Calculated properties

Q: What does RPBE//r2SCAN+rVV10 give for the reaction H(surface) + HBr(g) → Br(surface) + H2(g) on Ge(111):H, one H on each top Ge atom, after substituting Br for 7.2 H per nm² (1.25 nm^2 surface supercell) (remark: r2SCAN+rVV10 missed its lab check on metals)?
A: The mean reaction energy between zero coverage and this coverage is -0.49 eV and the incremental reaction energy, averaged from 4.8 per nm² up to this coverage is -0.28 eV.

Q: What does r2SCAN+rVV10 give for the reaction O(g) → O(surface) on initially bare Au(111), after adsorbing 6.9 O per nm² (0.87 nm² cell) (remark: this method missed its lab check; a rebuilt layer, which a real surface needn't reach)?
A: The mean reaction energy between zero coverage and this coverage is -3.03 eV.

Q: What does RPBE//r2SCAN+rVV10 give for the reaction 1/2 N2(g) → N(surface) on initially clean W(110) after adsorption of 3.5 N atoms per nm² (0.85 nm^2 surface supercell) (remark: r2SCAN+rVV10 missed its lab check)?
A: The mean reaction energy between zero coverage and this coverage is -1.66 eV and the incremental reaction energy, averaged from 1.2 per nm² up to this coverage is -1.71 eV.

Q: What does r2SCAN+rVV10 give for the reaction HBr(g) → HBr(surface, split or whole) on HBr-covered GaN(10-10) (6.1 HBr/nm², initially bare) (0.99 nm^2 surface supercell) (remark: not checked against measurements)?
A: The mean reaction energy between zero coverage and this coverage is -3.00 eV and the incremental reaction energy, averaged from 4.1 per nm² up to this coverage is -2.25 eV.

Task: estimate the r2SCAN+rVV10 result for the reaction HCl(g) → Cl(surface) + 1/2 H2(g) on initially bare Si(111), with adatoms and rest atoms (2×2), after adsorbing 5.2 Cl per nm² (1.53 nm² cell) (remark: this method missed its lab check on metals; a rebuilt layer, which a real surface needn't reach).
Answer: mean reaction energy between zero coverage and this coverage -1.79 eV

Q: What does RPBE//r2SCAN+rVV10 give for the reaction HF(g) → HF(surface, split or whole) on α-quartz SiO2(0001) with 9.7 F per nm², after adsorption of 5.6 HF per nm² (1.44 nm^2 surface supercell) (remark: not checked against measurements; a rebuilt layer, which a real surface needn't reach)?
A: The mean reaction energy between zero coverage and this coverage is -0.35 eV and the incremental reaction energy, averaged from 4.2 per nm² up to this coverage is -0.40 eV.

Q: What does r2SCAN+rVV10 give for the reaction I(g) → I(surface) on initially clean Rh(111) after adsorption of 5.4 I atoms per nm² (0.75 nm^2 surface supercell) (remark: this method missed its lab check; r2SCAN+rVV10's magnetism here may be an artefact)?
A: The mean reaction energy between zero coverage and this coverage is -3.49 eV.

Q: What does rev-vdW-DF2//r2SCAN+rVV10 give for the reaction N(g) → N(surface) on initially clean Ru(10-10) after adsorption of 4.4 N atoms per nm² (0.92 nm^2 surface supercell) (remark: r2SCAN+rVV10 missed its lab check; r2SCAN+rVV10's magnetism here may be an artefact)?
A: The mean reaction energy between zero coverage and this coverage is -5.95 eV.